First-principles data

amorphous InGaZnO4, O atom (neighbours Ga at 1.91 Å (which has 4 O), Ga at 1.94 Å (4 O), In at 2.20 Å (5 O), Zn at 2.24 Å (4 O); 3.59 Å from the defect) at an O vacancy (charge 0; the missing O was bonded to 1 In, 1 Ga and 2 Zn; nearest metals Ga at 1.7 Å, Zn at 1.8 Å, Zn at 2.3 Å, In at 2.4 Å and Zn at 3.2 Å), 1 eV broadening, energy scale calibrated to ZnO's measured peak by r²SCAN with half a core hole (remark: such values missed their lab check; a learned potential made the glass) -> onset of the O K-edge absorption (where the cross-section reaches 0.25 Mb) 532.76 eV, centroid of the O K-edge absorption (over 528 to 548 eV) 538.76 eV, peak energy of the O K-edge absorption (1st of 3 peaks) 534.7 eV, peak energy of the O K-edge absorption (2nd of 3 peaks) 538.4 eV, peak energy of the O K-edge absorption (3rd of 3 peaks) 545.0 eV
isolated Al⁰–Nb⁰ atom pair, lowest-energy spin-unrestricted solution found by scalar-relativistic r²SCAN -> expectation value of S² (0.5 Å apart) 2.12, expectation value of S² (0.6 Å apart) 2.06, expectation value of S² (0.7 Å apart) 2.02, expectation value of S² (0.8 Å apart) 2.02, expectation value of S² (0.9 Å apart) 2.02, expectation value of S² (1 Å apart) 2.04
one oxygen atom per cell adsorbed on CsCl-type NiAl(110), 93 Å² surface supercell by LAK + Boltzmann transport (remark: the same calculation in r2SCAN missed its lab check on pure metals) -> diffuseness 1 - p of electron scattering (share of drift momentum lost, 0 if specular) 0.517, added resistivity times thickness per surface of a thick film (averaged over current directions) 7.20 μΩ cm nm, added resistivity times thickness per surface of a thick film (current along [001]) 5.23 μΩ cm nm, added resistivity times thickness per surface of a thick film (current along [1-10]) 9.17 μΩ cm nm, diffuse-scattering cross-section per defect 27.0 Å², rise in resistivity times thickness over the clean surface's, scaled to one defect per nm² 3.76 μΩ cm nm
rutile-phase TiO2 containing 2 La in place of Ti and 1 vacant O site per 8 formula units, lowest-energy configuration found, (001) film under -2% biaxial strain, space group P1, ideal rutile axes with a ≤ b, single domain, constant strain, 0 K by GGA-PBEsol (remark: the same calculation in r2SCAN+rVV10 missed its lab check; the rutile cell is partly reconstructed; undoped rutile TiO2 comes out much too soft) -> lowest principal static permittivity 14.6, middle principal static permittivity 27.3, highest principal static permittivity 28.3
OsSi [Pm-3m], no deviation from stoichiometry by RPBE + transition-state theory with r²SCAN vibrations (remark: the same calculation in r2SCAN missed its lab check on diffusion in compounds; a lower path may exist) -> Arrhenius activation energy at 300 °C of the net-transport (not tracer) diffusivity of whole formula units 4.41 eV, log10 of the net-transport (not tracer) diffusivity of whole formula units in cm²/s at 100 °C -60.0, log10 of the net-transport (not tracer) diffusivity of whole formula units in cm²/s at 300 °C -39.2, log10 of the net-transport (not tracer) diffusivity of whole formula units in cm²/s at 400 °C -33.4
the gas-phase reaction Ru(EtCp)(dmpd) + C6H5OH → Ru(OC6H5)(dmpd) + EtCpH, second reactant: a molecular model of a phenolic hydroxyl; surface modeled: an oxidised carbon mask, or a resist; EtCpH: 1-ethylcyclopentadiene, dmpd: 2,4-dimethylpentadienyl by ωB97X-D3(BJ) -> reaction entropy at 298 K and 1 bar 28.7 J/(mol K), zero-point contribution to the reaction enthalpy -5.2 kJ/mol
bare 4H-SiC(11-20), recoil ejection of C from the surface, single trajectory, topmost C bonded to 3 Si atoms of the slab and given 10.97 eV of kinetic energy along the outward normal, 1.07 nm² supercell, T = 0 K by r²SCAN molecular dynamics -> force pulling the C back (at 4.13 fs) 3.77 eV/Å, force pulling the C back (at 8.68 fs) 5.44 eV/Å, force pulling the C back (at 13.15 fs) 5.29 eV/Å, force pulling the C back (at 19.85 fs) 2.29 eV/Å, force pulling the C back (at 27.96 fs) 1.98 eV/Å, force pulling the C back (at 39.42 fs) 1.26 eV/Å
amorphous indium gallium oxide with an atomic In:Ga ratio of 1:1, In atom (with a share of the trapped electrons; neighbours O at 2.09, 2.18, 2.24 and 2.36 Å; nearest metal In at 2.98 Å; 1.72 Å from the defect) at an O vacancy (charge 0; the missing O was bonded to 3 In; nearest metals In at 1.7 Å, In at 1.9 Å, In at 2.6 Å, Ga at 3.4 Å and Ga at 3.5 Å) by r²SCAN (remark: not checked against measurements; a learned potential made the glass; with the core hole its sign may differ) -> initial-state In 1s binding-energy shift (relative to its element's mean in the defect-free film) 0.39 eV, initial-state In 1s binding-energy shift (relative to the same atom without the defect) 0.48 eV
reaction Mo(cyclo[CCHCHCHCHCH])* → Mo* + cyclo[CCHCHCHCHCH]* on Mo(321) precovered with 7.2 C per nm², in-plane cell area 1.11 nm² by r²SCAN+rVV10//rev-vdW-DF2 (remark: this method puts whole depositions too far uphill; the surface itself rearranges; the layer rearranges into a higher form than its reference, and a lower one may exist) -> reaction energy (each species adsorbed separately) -0.29 eV
silicon-doped tetragonal Hf0.5Zr0.5O2 (P42/nmc) with 3.12% of cation sites taken by Si and 3.12% of O sites empty without charge compensation, relaxed lattice parameters and positions (zero stress), one Zr16Hf15SiO62 SQS, no configurational averaging by r²SCAN+rVV10 (remark: not checked against measurements) -> shortest edge of the pseudocubic cell 5.049 Å, middle edge of the pseudocubic cell 5.056 Å, longest edge of the pseudocubic cell 5.169 Å
sinoite (Si2N2O), H–vacancy defect pair (H_{i}–V_{N}), charge +1, spin 1/2, about C1 symmetry, nucleus: O with 2 Si at 1.60 to 1.66 Å, 1.6 Å from the atom with the most spin by HSE (remark: this charge is never the stable one) -> net p spin on the atom (in its PAW sphere) 0.020 electrons
decomposition of surface-bound HCOOH to surface-bound HCOO and hydrogen adatom on W(110) by RPBE//rev-vdW-DF2 -> activation barrier from the adsorbed reactant 0.67 eV, energy of the transition state relative to the gas-phase reactant -0.11 eV
elementary step SiI2CH3* + * → CH3* + SiI2* on tetragonal WSi2(112) with Si termination by harmonic transition-state theory on rev-vdW-DF2 (remark: this method missed its lab check on barriers; a pose with a barely broken bond is lower; only an estimate, as no saddle converged) -> log10 of the backward rate constant in s⁻¹ (300 °C, per site at unit coverages) 1.4
amorphous indium gallium zinc oxide with an atomic ratio of In:Ga:Zn = 2:1:2, In atom (bonded to 5 O; 3.70 Å from the defect) at interstitial H (charge +1; as a hydroxyl; nearest metals Ga at 2.3 Å, Ga at 2.5 Å, Zn at 2.7 Å, Ga at 3.3 Å and In at 3.3 Å) by HSE06 on r²SCAN geometries (remark: such values missed their lab check, which had only other elements; a learned potential made the glass; includes a lasting rearrangement of the glass) -> quadrupole coupling C_Q of ¹¹⁵In -196 MHz
C2H4 adsorbed on bare Cu(111), coverage 1.14 per nm², intact by rev-vdW-DF2 -> shortest bond from adsorbate C to surface Cu 2.24 Å
breakdown of adsorbed Al(CH3CH(CH2)CH3)2Br into surface-bound Al(CH3CH(CH2)CH3)Br and CH3CH(CH2)CH3 fragments on the aluminum-terminated (110) face of Al3Ti by optB88-vdW//rev-vdW-DF2 (remark: the same calculation in rev-vdW-DF2 missed its lab check; no saddle, as the path falls straight to the products; the top lies below the separated reactants or products) -> energy of the proposed path's top above the adsorbed reactant -0.08 eV, energy of the proposed path's top relative to the gas-phase reactant -1.52 eV
Cu adatom on free-standing 1T-phase PtSe2 monolayer with a single Pt monovacancy by HSE06+rVV10 on r²SCAN+rVV10 geometries (remark: not checked against measurements; may not be converged; a trap on the path costs more to leave; from below, a trap on the path costs more to leave; leaving the opening costs more; this method shows no barrier at that structure) -> barrier to pass through the sheet from where it lands (from above) -0.15 eV
atomic H adsorbed on Ir(111) precovered with 11.6 F per nm², 1.03 nm² cell by r²SCAN+rVV10//rev-vdW-DF2 (remark: the same calculation in rev-vdW-DF2 missed its lab check on clean surfaces) -> formation energy (against H2(g)) -0.55 eV, change in adsorption energy from the clean surface (positive if weaker) 0.07 eV
SiO2 on the polar faces of GaN, O atom (bonded to 1 Si at 1.60 Å and 1 Ga at 1.79 Å with an angle of 108°; 2.8 Å into the amorphous SiO2 from the interface at the N face (000-1) of GaN) in a stack by HSE (remark: one small model of the interface) -> intrinsic-atomic-orbital (IAO) charge of O (ground state) -0.87 e
splitting of the silicon model compound SiH2(SiH3)-SiH3 at the Si-Si bond by the OH⁻ anion in water, associative pathway, 3 additional explicit waters, etchant concentration 1 mol/L by PBE0-D3(BJ)/SMD//B3LYP-D4 (remark: this method missed its lab check; the change with temperature is unreliable) -> log10 of the Eyring rate per bond in s⁻¹ (80 °C, 1 mol/L of etchant) 2.8
lanthanum and cerium co-doped monoclinic HfO2 (P21/c) on 6.25% and 3.12% of cation sites respectively, with 1.56% of O sites vacant for charge compensation, relaxed lattice parameters and positions (zero stress), one Hf29La2CeO63 SQS, no configurational averaging by GGA-PBEsol (remark: not checked against measurements) -> energy relative to the polar Pca21 phase -28.7 meV per formula unit
Si-terminated fluorite CoSi2(111) joined to a like-terminated fluorite CoSi2(111) slab through 8.2 × 10¹⁴ atoms cm⁻² of sulfur, from bottom to top, no twist between close-packed directions, aligned leads by PBEsol + Landauer transport (remark: the same calculation in r2SCAN missed its lab check on sharp joins of pure metals; an idealized interface) -> specific resistance 4.44 fΩ m², mean electron reflection probability 78.8 %, Landauer conductance per area 0.1773 ×10¹⁵ S/m²
gaseous CrCl3, name: chromium trichloride by ωB97M-V without VV10//ωB97X-D3(BJ) (remark: not checked against measurements) -> mean static electronic polarizability 11.6 Å³
hydroxyl-covered monoclinic HfO2(-111) with OH densities of 2.3 nm⁻² (terminal) and 2.3 nm⁻² (bridging), surface O atom (bonded to H and 2 Hf; 0.3 Å below the adsorbate-free surface's top heavy atom) beside intact adsorbed CO, adsorbed at an areal density of 0.76/nm² by PBEsol ΔSCF on r²SCAN+rVV10 geometries (remark: its lab check passed, but had no case like this) -> core-level O 1s binding energy (from the vacuum level of the adsorbate-free surface, calibrated to one measured line) 536.38 eV, core-level O 1s binding-energy shift (relative to the substrate's own line) 1.03 eV
clean Ru(0001) surface, reaction SiH2(NEt2)2 → SiH(NEt2)2* + H* (SiH2(NEt2)2 = bis(diethylamino)silane) at a full inhibitor layer of aniline (bound by aniline → C6H6N* + ½ H2; 1.9 per nm²), less one molecule per cell,, A = 1.57 nm² per cell by rev-vdW-DF2//r²SCAN+rVV10 (remark: not checked against measurements; from a constrained structure, not a true saddle) -> transition-state energy (relative to the separated reactants) -3.27 eV
reaction of H3O⁺(aq) with the low-k SiOCH model cluster Si(OH)2F-CH3 that hydrolyzes the Si–C bond, associative pathway, 3 additional explicit waters, etchant concentration 1 mol/L by ωB97M-V/C-PCM//B3LYP-D4 (remark: this method missed its lab check; probably too high, as the hydronium must stay beside the bond) -> Gibbs energy barrier at 25 °C (largest rise from the reactants or any minimum reached first) 197.9 kJ/mol, log10 of the Eyring rate per bond in s⁻¹ (25 °C, 1 mol/L of etchant) -21.9
Ni(CO)3⁻ formation from gaseous Ni(CO)3(N2) by electron-induced dipolar dissociation with loss of N2⁺ by PBE0-D3(BJ)//ωB97X-D3(BJ) (remark: not checked against measurements) -> thermochemical threshold energy at 0 K 14.80 eV
gas-phase reaction La(tBu)Cl2 → LaCl2 + tBu by ωB97M-V//PBE0-D3(BJ) (remark: not checked against measurements) -> bond dissociation enthalpy at 298 K 255.4 kJ/mol, Gibbs energy of reaction at 298 K and 1 bar 203 kJ/mol, Gibbs energy of reaction at 500 K and 1 bar 165 kJ/mol, Gibbs energy of reaction at 700 K and 1 bar 128 kJ/mol
bare, unpassivated NiSi(010) (space group No. 62, Pnma setting, b shortest), O atom (in C4H10AlO; bonded to C and Al, and to Si of the surface) of reacted AlMe2(OiPr) (split into C4H10AlO (on Ni and Si) and CH3 (on Si)), adsorbed at an areal density of 0.44/nm² by PBEsol ΔSCF on r²SCAN+rVV10 geometries (remark: not checked against measurements; the thin slab distorts; the surface is metastable, as it has a lower form; other products may be lower) -> core-level O 1s binding-energy shift (relative to O bonded to C and Al in gaseous AlMe2(OiPr), after adding the adsorbate-free surface's work function) 0.42 eV
the aqueous cleavage of the Sc-O bond of Sc(OH)F(H2O)-OSc(OH)2(H2O) (a cluster model of Sc2O3) by HCl, 3 further explicit waters, etchant at 1 mol/L, its parts already together, an alternative to the lowest path found, a path on which the metal first binds the new group by LC-ωPBE-D3(BJ)/SMD//B3LYP-D4 (remark: this method missed its lab check; the vibrations don't confirm a saddle; the metal has fewer neighbors than in many solids, so may react far more easily than its film; the metal may hold too few waters; ωB97M-V's barriers on metals are below measured ones; forms with a further bridge, which can be much lower, were left out) -> Gibbs energy barrier at 25 °C (largest rise from the reactants or any minimum reached first) 61.0 kJ/mol
gas-phase reaction IrCl(CO)2 → Ir(CO)2 + Cl by a collision-limit estimate on PBE0-D3(BJ) (remark: not checked against measurements; spin-orbit coupling is treated only roughly) -> log10 of an upper bound on the high-pressure rate constant in s⁻¹ (200 °C) -26.6, log10 of an upper bound on the high-pressure rate constant in s⁻¹ (300 °C) -19.1, log10 of an upper bound on the high-pressure rate constant in s⁻¹ (400 °C) -13.9
wurtzite GaN, Na incorporated on the Ga sublattice, charge -1, spin 1/2, about Cs symmetry, nucleus: Ga with 4 N at 1.87 to 1.98 Å, 3.96 Å from the atom with the most spin, mean of 2 alike by r²SCAN on HSE06 geometries (remark: the isotropic part lacks core polarization; in a test radical the isotropic part was over 25% off the all-electron value) -> isotropic ⁶⁹Ga hyperfine coupling a -9.30 MHz, axial ⁶⁹Ga hyperfine coupling b (A∥ = a + 2b) 0.26 MHz